Computed values

GGA-PBEsol predicts that RuSi2Al6 [#189] has a ΔHf of -0.21 eV/atom. M06 predicts that Pt2GeO6 [C2/m] has a calculated bandgap of 4.43 eV. HSE06 gives BaSrZnAs2 [#36] (at the lattice parameters of BaSrZnP2) a calculated smallest direct gap of 1.212 eV. r²SCAN+rVV10 gives TlSnF3 [#148] a ΔHf of -2.24 eV/atom. N12 gives Ga4BSb5 [Imm2] (on the lattice of Al4BSb5) a calculated bandgap of 0.00 eV. r²SCAN predicts that Mg3AsBr3 [#6] (remark: doubtful) has a hole eff. mass (directional harmonic avg.) of 0.565 m_0. LDA gives YZrSn4 [#216] a lowest optical phonon frequency at Γ (imaginary shown as negative) of -70.75 cm⁻¹. DD-RSH-CAM predicts that CaHe2ZrF6 [#225] has a calculated smallest direct gap of 14.40 eV.